First-principles data

| crystal | functional | result |
|---|---|---|
| Ta5Ge3 (101)/trigonal SiO2 (10-10) interface | r²SCAN+rVV10 | minimum interfacial distance 1.89 Å |
| PdSb2 (100)/BAsO4 (100) interface | r²SCAN+rVV10 | minimum interfacial distance 2.79 Å; interface dipole -0.35 eV |
| Pmmn CuTe(001) on Pca21 HfO2(100) | r²SCAN+rVV10 | minimum interfacial distance 3.18 Å; interface dipole -0.30 eV |
| Pbcn W2C(010) on P63mc AlN(10-10) | r²SCAN+rVV10 | minimum interfacial distance 1.94 Å; interface dipole 1.14 eV |
| Y2C3 (100)/PtAs2 (100) interface | r²SCAN+rVV10 | minimum interfacial distance 2.76 Å; interface dipole -2.33 eV |
| Cmcm ScGe2(010) on Pnma BaCu2S2(001) | r²SCAN+rVV10 | minimum interfacial distance 2.36 Å; interface dipole -1.37 eV |
| Pnma IrSi(011) on Fd-3m Si(100) | r²SCAN+rVV10 | minimum interfacial distance 2.31 Å; interface dipole 0.01 eV |
| ErSb (100)/SiO2 (001) [I-42d] interface | r²SCAN+rVV10 | minimum interfacial distance 2.00 Å |
| I-42d CdSnP2(100) on Fd-3m ZnGa2O4(100) | r²SCAN+rVV10 | minimum interfacial distance 2.10 Å |
| AuSn (0001)/CaHCl (001) interface | r²SCAN+rVV10 | minimum interfacial distance 3.50 Å; interface dipole -0.03 eV |
| TbHg (110)/AlGaN2 (100) [wurtzite (11-20)] interface | r²SCAN+rVV10 | minimum interfacial distance 2.16 Å; interface dipole -0.93 eV |
| Zr5Ge3 (10-10)/YTaO4 (001) interface | r²SCAN+rVV10 | minimum interfacial distance 2.19 Å; interface dipole -0.32 eV |
| body-centered cubic W (110)/ScAl3N4 (010) [wurtzite (11-20)] interface | r²SCAN+rVV10 | minimum interfacial distance 1.94 Å; interface dipole 1.73 eV |
| Ni3Si (111)/MnTe (0001) interface | r²SCAN+rVV10 | minimum interfacial distance 2.50 Å; interface dipole -0.08 eV |
| monoclinic MoO2 (010)/Ge (100) interface | r²SCAN+rVV10 | minimum interfacial distance 1.86 Å; interface dipole 1.50 eV |
| Mn2Au (001)/BaCl2 (100) interface | r²SCAN+rVV10 | minimum interfacial distance 2.48 Å; interface dipole 0.34 eV |